r2SCAN+rVV10 with HSE06 band edges predicts that a cubic SiC₂N₄ (100)/SiO₂ (001) [I-42d] junction has a VBM of SiC₂N₄ relative to SiO₂ of 2.50 eV and a CBM of SiC₂N₄ relative to SiO₂ of 0.24 eV.
r2SCAN+rVV10 with HSE06 band edges predicts that a triclinic HfZrO₄ (001) [baddeleyite (001)]/cubic C (100) junction has a VBM of HfZrO₄ relative to C of -3.19 eV and a CBM of HfZrO₄ relative to C of -3.13 eV.
r2SCAN+rVV10 with HSE06 band edges gives a rhombohedral B (01-12)/α-CdP₂ (010) junction a VBM of B relative to CdP₂ of 0.44 eV and a CBM of B relative to CdP₂ of 0.37 eV.
r2SCAN+rVV10 with HSE06 band edges gives R-3m NaN3(01-12) on I-42m Zr3GeO8(001) a VBM of NaN₃ relative to Zr₃GeO₈ of 1.04 eV and a CBM of NaN₃ relative to Zr₃GeO₈ of 0.56 eV.
r2SCAN+rVV10 with HSE06 band edges predicts that I4/mmm SnF4(001) on P4/nmm ThOSe(001) has a VBM of SnF₄ relative to ThOSe of -5.61 eV and a CBM of SnF₄ relative to ThOSe of -1.38 eV.
r2SCAN+rVV10 with HSE06 band edges gives a rhombohedral B₆As (10-11)/cubic BP (110) junction a VBM of B₆As relative to BP of -1.49 eV and a CBM of B₆As relative to BP of -0.05 eV.
r2SCAN+rVV10 with HSE06 band edges gives a tetragonal Ca₂ZnN₂ (001)/orthorhombic SrZrO₃ (101) junction a VBM of Ca₂ZnN₂ relative to SrZrO₃ of 1.60 eV and a CBM of Ca₂ZnN₂ relative to SrZrO₃ of -2.10 eV.
HSE gives a chalcopyrite CuAlTe₂ (110)/tetragonal InGaAs₂ (112) [zincblende (110)] junction, lattice match 2 (remark: not checked against measurements) a VBM of CuAlTe₂ relative to InGaAs₂ of 0.01 eV and a CBM of CuAlTe₂ relative to InGaAs₂ of 1.54 eV.
r2SCAN+rVV10 with HSE06 band edges gives a cubic RbMnF₃ (100)/cubic InAs (100) junction a VBM of RbMnF₃ relative to InAs of -1.95 eV and a CBM of RbMnF₃ relative to InAs of 3.25 eV.
r2SCAN+rVV10 with HSE06 band edges gives a hexagonal BN (0001)/trigonal Ge₂Sb₂Te₅ (0001) junction a VBM of BN relative to Ge₂Sb₂Te₅ of -1.91 eV and a CBM of BN relative to Ge₂Sb₂Te₅ of 3.27 eV.
r2SCAN+rVV10 with HSE06 band edges gives an orthorhombic CoAsS (010)/cubic SrTiO₃ (100) junction a VBM of CoAsS relative to SrTiO₃ of 0.53 eV and a CBM of CoAsS relative to SrTiO₃ of -1.02 eV.
r2SCAN+rVV10 with HSE06 band edges predicts that a cubic GeTe (110)/orthorhombic TlF (001) junction has a VBM of GeTe relative to TlF of 2.48 eV and a CBM of GeTe relative to TlF of -0.74 eV.